| Crystal | Space group | Case | Functional | Atomic volume [Å³/atom] |
|---|---|---|---|---|
| LaAg3Zn | Cm, monoclinic | - | r2SCAN+SOC | 21.3 |
| I8BrCl3 | P1 | - | HSE06+D3(BJ) | 38.3 |
| Pd3In | Pm-3m, cubic | ε_biax = -1.5% in the (111) plane | OFR2 | 15.5 |
| Mg3IrGa3Ge2 | P-62m, hexagonal | - | r2SCAN+SOC | 17.5 |
| ordered Zn0.75Hg0.25S0.75Se0.25 | Pm, monoclinic | - | vdW-DF3-opt2 | 21.8 |
| Ba2SeF2 | I4/mmm | - | ωB97X | 25.0 |
| NaAlSnTe2Se2 | C2, monoclinic | - | MS1 | 34.0 |
| CsHSe | P2_1/m, monoclinic | - | DFT-LDA | 29.2 |